crystal	symmetry	theory	result
tetragonal ScIn(AsO4)2	I-4m2	HSE06	ε_inf 3.55; index of refraction 1.88; optical anisotropy Δn 0.132; normal-incidence reflectivity from ε∞ 0.094; electronic polarisability 15.5 Å³ per formula unit
rhombohedral Mg2FeTaO6	R3	r2SCAN+U	first moment of the normalized magnesium partial phonon density of states 327 1/cm; first moment of the normalized iron partial phonon density of states 249 1/cm; first moment of the normalized tantalum partial phonon density of states 179 1/cm; first moment of the normalized oxygen partial phonon density of states 454 1/cm